Computed values

According to r²SCAN+rVV10, Ag4CuI4Br (P21, monoclinic) has a max. Brillouin FOM (n⁷p²/ρv) of 701.6 10⁻⁹ m² s/kg, an orientation-averaged dn/dp of 19.31 10⁻³ per GPa, a largest stress-optical coefficient of 128.3 per TPa and a largest longitudinal-mode acousto-optic figure of merit of 45.86 10⁻¹⁵ s³/kg.

According to r²SCAN+rVV10, Li2CaCeF8 (I-4, tetragonal) has a max. Brillouin FOM (n⁷p²/ρv) of 37.8 10⁻⁹ m² s/kg, an orientation-averaged dn/dp of 3.15 10⁻³ per GPa, a largest stress-optical coefficient of 11.2 per TPa and a largest longitudinal-mode acousto-optic figure of merit of 1.09 10⁻¹⁵ s³/kg.

At the r²SCAN+rVV10 level, Hg2P2O7·2H2O (P-1, triclinic) shows a max. Brillouin FOM (n⁷p²/ρv) of 215.5 10⁻⁹ m² s/kg, an orientation-averaged dn/dp of 9.06 10⁻³ per GPa, a largest stress-optical coefficient of 26.83 per TPa and a largest longitudinal-mode acousto-optic figure of merit of 17.7 10⁻¹⁵ s³/kg.

At the r²SCAN+rVV10 level, Rb2CdCr2O8·2H2O (P-1, triclinic) shows a max. Brillouin FOM (n⁷p²/ρv) of 296 10⁻⁹ m² s/kg, an orientation-averaged dn/dp of 18.72 10⁻³ per GPa, a largest stress-optical coefficient of 11.78 per TPa and a largest longitudinal-mode acousto-optic figure of merit of 14.66 10⁻¹⁵ s³/kg.

At the r²SCAN+rVV10 level, Tl2(IO3)3 (P-1) shows a max. Brillouin FOM (n⁷p²/ρv) of 868.3 10⁻⁹ m² s/kg, an orientation-averaged dn/dp of 34.02 10⁻³ per GPa, a largest stress-optical coefficient of 25.62 per TPa and a largest longitudinal-mode acousto-optic figure of merit of 88.5 10⁻¹⁵ s³/kg.

At the r²SCAN+rVV10 level, CuInAl4S8 (R3m) shows a max. Brillouin FOM (n⁷p²/ρv) of 66.9 10⁻⁹ m² s/kg, an orientation-averaged dn/dp of 1.06 10⁻³ per GPa, a largest stress-optical coefficient of 11.6 per TPa and a largest longitudinal-mode acousto-optic figure of merit of 0.60 10⁻¹⁵ s³/kg.

At the r²SCAN+rVV10 level, BaZnPF (P4/nmm, tetragonal) shows a max. Brillouin FOM (n⁷p²/ρv) of 318.4 10⁻⁹ m² s/kg, an orientation-averaged dn/dp of 2.66 10⁻³ per GPa, a largest stress-optical coefficient of 20.1 per TPa and a largest longitudinal-mode acousto-optic figure of merit of 10.5 10⁻¹⁵ s³/kg.

According to r²SCAN+rVV10, Cs2CeI6 (Fm-3m, cubic) has a max. Brillouin FOM (n⁷p²/ρv) of 992 10⁻⁹ m² s/kg, an orientation-averaged dn/dp of 98.55 10⁻³ per GPa, a largest stress-optical coefficient of 92.59 per TPa and a largest longitudinal-mode acousto-optic figure of merit of 356.24 10⁻¹⁵ s³/kg.

At the r²SCAN+rVV10 level, LiGeBr3 (R3c, rhombohedral) shows a max. Brillouin FOM (n⁷p²/ρv) of 4361.8 10⁻⁹ m² s/kg, an orientation-averaged dn/dp of 139.42 10⁻³ per GPa, a largest stress-optical coefficient of 41.91 per TPa and a largest longitudinal-mode acousto-optic figure of merit of 361 10⁻¹⁵ s³/kg.

According to r²SCAN+rVV10, CsSi4(SeH)3Se7 (P-1, triclinic) has a max. Brillouin FOM (n⁷p²/ρv) of 1919.3 10⁻⁹ m² s/kg, an orientation-averaged dn/dp of 124.99 10⁻³ per GPa, a largest stress-optical coefficient of 78.32 per TPa and a largest longitudinal-mode acousto-optic figure of merit of 320.7 10⁻¹⁵ s³/kg.

At the r²SCAN+rVV10 level, Na2Li2AgCl5 (Immm, orthorhombic) shows a max. Brillouin FOM (n⁷p²/ρv) of 153.8 10⁻⁹ m² s/kg, an orientation-averaged dn/dp of 11.22 10⁻³ per GPa, a largest stress-optical coefficient of 6.3 per TPa and a largest longitudinal-mode acousto-optic figure of merit of 4.83 10⁻¹⁵ s³/kg.